cubic beryllium mercury sulfide (BeHg₃S₄) (space group P4̄3m), +1.2% (001) biaxial strain by vdW-DF3-opt1 (remark: doubtful: the gap is so narrow that the bands may be inverted) => electron band mass 0.06 m_0